| Crystal | System | Theory | Remark | Effective polar phonon frequency [cm-1] |
|---|---|---|---|---|
| tetragonal ZrO2 (P42/nmc) whose cation sites are 6.25% Al and 3.12% Si and whose O sites are 1.56% vacant for charge compensation | stress-free, one quasi-random Zr29Al2SiO63 cell | r²SCAN+rVV10 | the tetragonal cell is distorted, and is tetragonal only on average; the cell is held, and may deform if free | 250 |
| t-phase Hf0.5Zr0.5O2 (P42/nmc) doped with 6.25% Sc (cation-site basis) and 3.12% F (anion-site basis) | stress-free, one quasi-random Hf15Zr15Sc2O62F2 cell | r²SCAN+rVV10 | the cell is held, and may deform if free | 180 |
| tetragonal (P42/nmc) ZrO2 with Y on 12.5% of the cation sites and compensating vacancies on 3.12% of the O sites, with the dopants filling adjacent cation planes in turn, normal to the polar phase's c axis | stress-free, Zr28Y4O62 cell | r²SCAN+rVV10 | the tetragonal cell is distorted, and is tetragonal only on average; the cell is held, and may deform if free; the atoms moved further after the cell was relaxed, which leaves some stress | 252 |
| t-phase Hf0.75Zr0.25O2 (P42/nmc) with 6.25% La (cation-site basis) and 1.56% compensating O vacancies (O-site basis) | stress-free, one quasi-random Hf23Zr7La2O63 cell | r²SCAN+rVV10 | the tetragonal cell is distorted, and is tetragonal only on average; the cell is held, and may deform if free; the atoms moved further after the cell was relaxed, which leaves some stress | 195 |
| tetragonal (P42/nmc) HfO2 with Si on 6.25% of the cation sites, with the dopants filling adjacent cation planes in turn, normal to the polar phase's c axis | stress-free, Hf30Si2O64 cell | r²SCAN+rVV10 | the tetragonal cell is distorted, and is tetragonal only on average; the cell is held, and may deform if free | 214 |
| tetragonal (P42/nmc) ZrO2 co-doped with 6.25 at.% Ga and 6.25 at.% Ta (cation basis) | stress-free, one quasi-random Zr28Ga2Ta2O64 cell | r²SCAN+rVV10 | the cell is held, and may deform if free | 194 |
| polar orthorhombic (Pca2_1) Hf0.5Zr0.5O2, La on 6.25% of cation sites, compensating O vacancies on 1.56% of O sites, uncompensated O vacancies on 1.56% of O sites | stress-free, one quasi-random Hf15Zr15La2O62 cell | r²SCAN+rVV10 | the gap is narrow, which makes responses unsure | 298 |
| tetragonal (P42/nmc) ZrO2 with Y on 12.5% of the cation sites, Ti on 6.25% of the cation sites and compensating vacancies on 3.12% of the O sites | stress-free, one quasi-random Zr26Y4Ti2O62 cell | r²SCAN+rVV10 | the tetragonal cell is distorted, and is tetragonal only on average; the cell is held, and may deform if free | 255 |
| tetragonal (P42/nmc) HfO2 with Be on 3.12% of the cation sites and compensating vacancies on 1.56% of the O sites | stress-free, one quasi-random Hf31BeO63 cell | r²SCAN+rVV10 | the tetragonal cell is distorted, and is tetragonal only on average; the cell is held, and may deform if free | 215 |
| tetragonal (P42/nmc) Hf0.5Zr0.5O2 with In on 3.12% of the cation sites and Ta on 3.12% of the cation sites | stress-free, one quasi-random Hf15Zr15InTaO64 cell | r²SCAN+rVV10 | the cell is held, and may deform if free | 159 |
| tetragonal (P42/nmc) HfO2 co-doped with 3.12 at.% Al and 3.12 at.% Ta (cation basis) | stress-free, one quasi-random Hf30AlTaO64 cell | r²SCAN+rVV10 | the tetragonal cell is distorted, and is tetragonal only on average; the cell is held, and may deform if free | 195 |
| Hf0.25Zr0.75O2 in the tetragonal P42/nmc phase with 6.25% germanium substitution on the cation sublattice | stress-free, one quasi-random Zr23Hf7Ge2O64 cell | r²SCAN+rVV10 | the cell is held, and may deform if free | 213 |
| tetragonal Hf0.5Zr0.5O2 (P42/nmc) whose cation sites are 3.12% La and 3.12% Gd and whose O sites are 1.56% vacant for charge compensation | stress-free, one quasi-random Hf15Zr15LaGdO63 cell | r²SCAN+rVV10 | the tetragonal cell is distorted, and is tetragonal only on average; the cell is held, and may deform if free | 225 |
| tetragonal (P42/nmc) HfO2 with La on 6.25% of the cation sites, Si on 3.12% of the cation sites and compensating vacancies on 1.56% of the O sites | stress-free, one quasi-random Hf29La2SiO63 cell | r²SCAN+rVV10 | the tetragonal cell is distorted, and is tetragonal only on average; the cell is held, and may deform if free | 137 |
| ZrO2 in the tetragonal P42/nmc phase with 9.38% germanium substitution on the cation sublattice | stress-free, one quasi-random Zr29Ge3O64 cell | r²SCAN+rVV10 | the cell is held, and may deform if free | 239 |
| tetragonal (P42/nmc) HfO2 with Ti on 6.25% of the cation sites | stress-free, one quasi-random Hf30Ti2O64 cell | r²SCAN+rVV10 | the tetragonal cell is distorted, and is tetragonal only on average; the cell is held, and may deform if free | 193 |